First-principles data

Crystal  Symmetry  Method  Mean atomic volume [Å³ per atom]
trigonal ordered ZnS₀.₅Se₀.₅  P3m1, trigonal  DFT (PBEsol)  20.7